Simulation summary

W [Im-3m, cubic], Ar on W's site at the 1/2⟨111⟩ 71° mixed dislocation, Burgers vector b = 1/2⟨111⟩, ξ = ⟨111⟩, glide on (110), linear defect density of 1 per 8.2 Å; PBEsol; nearest-neighbor distance of Ar at the dislocation core 2.51 angstrom; net charge of Ar at the dislocation core from Löwdin population analysis 0.39 e; distance r from the core center, most stable site 2.1 angstrom; excess Voronoi volume of its most stable site in the clean dislocation core 13.0 %
Si [Fd-3m, cubic], interstitial Ar at the 90° Shockley partial, Burgers vector 1/6⟨112⟩, line along ⟨110⟩, glide plane (111), core structure: glide set, with the double-period reconstruction, one defect per 15.4 Å of line; r2SCAN; dNN(Ar) at the dislocation core, q = 0 2.74 angstrom; q_Löwdin(Ar) at the dislocation core, defect charge q = 0 0.22 e; core-centre distance of the minimum-energy site, charge 0 1.9 angstrom; excess Voronoi volume of its most stable site in the clean dislocation core, for charge state 0 3.4 %